{"formula": "cubic perovskite BaMoO3", "case": "wavelength: 633, thickness: 10", "xc": "PBEsol", "redness a*": 39, "yellowness b*": 79, "chroma C*": 88, "share of sunlight that a flat surface absorbs [%]": 32, "transmittance of daylight through a film 10 nm thick [%]": 96, "width of the hyperbolic range of photon energy [eV]": 0.00}
{"formula": "Sc3TiN4", "sg": "Cmmm", "case": "wavelength: 633, thickness: 10", "xc": "PBEsol", "redness a*": -2, "yellowness b*": -4, "chroma C*": 5, "share of sunlight that a flat surface absorbs [%]": 57, "transmittance of daylight through a film 10 nm thick [%]": 57, "width of the hyperbolic range of photon energy [eV]": 0.00}
{"formula": "Sc2ZrN3", "sg": "Immm", "case": "wavelength: 633, thickness: 10", "xc": "PBEsol", "redness a*": -16, "yellowness b*": -17, "chroma C*": 24, "share of sunlight that a flat surface absorbs [%]": 44, "transmittance of daylight through a film 10 nm thick [%]": 83, "width of the hyperbolic range of photon energy [eV]": 0.00}
{"formula": "Y2BiO2", "sg": "I4/mmm", "case": "wavelength: 633, thickness: 10", "xc": "PBEsol", "redness a*": 39, "yellowness b*": -8, "chroma C*": 40, "share of sunlight that a flat surface absorbs [%]": 48, "transmittance of daylight through a film 10 nm thick [%]": 88, "width of the hyperbolic range of photon energy [eV]": 1.75}
{"formula": "LiY3Te4", "sg": "I4/mmm", "case": "wavelength: 633, thickness: 10", "xc": "PBEsol", "redness a*": 1, "yellowness b*": -9, "chroma C*": 9, "share of sunlight that a flat surface absorbs [%]": 62, "transmittance of daylight through a film 10 nm thick [%]": 64, "width of the hyperbolic range of photon energy [eV]": 0.19}
{"formula": "Y2AsS", "sg": "R-3m", "case": "wavelength: 633, thickness: 10", "xc": "r²SCAN", "redness a*": -6, "yellowness b*": -16, "chroma C*": 17, "share of sunlight that a flat surface absorbs [%]": 49, "transmittance of daylight through a film 10 nm thick [%]": 76, "width of the hyperbolic range of photon energy [eV]": 0.00}